## intermetallic TiRuIrAl [No. 99], at 9 GPa
DFT (PBEsol) results
remark: without LO-TO splitting
highest Γ-point phonon frequency: 429 cm-1

## N2 O1 Ti1 Zr1 [No. 9]
PET-OMAD-S+D3(BJ) (machine-learned potential) results
volume per atom: 11 A^3/atom

## LuYSc2O6 [P4/mmm]
DFT (r2SCAN) results
ΔH_f: -3.3 eV/atom

## intermetallic TiNbMo₂ [No. 44]
DFT (r2SCAN) results
volume per atom: 16 A^3/atom

## chalcopyrite CuInSe₂ [No. 122], -0.75% biaxial strain in the (001) plane
SevenNet-0 (machine-learned potential) results
ΔE vs. the undeformed cell: 0.396 meV atom⁻¹
average in-plane normal stress (+ tensile, − compressive): -0.340 GPa

## ZrTiO₄ (zirconium titanium oxide) [No. 65], +2% biaxial strain in the (001) plane, other dimensions held
PET-MAD-S 1.6 (machine-learned potential) results
ΔE vs. the undeformed cell: 12.64 meV atom⁻¹
average in-plane normal stress (+ tensile, − compressive): 8.280 GPa

## AgAs₂ (silver arsenide) [No. 58]
DFT-LDA results
remark: doubtful: it relaxed to a cell whose proportions differ from the given one's by over 8%
volume per atom: 21 A^3/atom

## ZnSnSb₂ (zinc tin antimonide) [No. 122], -1.2% biaxial strain in the (001) plane
DFT (PBEsol) results
volume per atom: 31 A^3/atom